We ran DFT-r2SCAN on K₄Fe₂O₅ (space group P2₁/c) and found that its shear modulus G is 27 GPa and its modulus of elasticity is 69 GPa.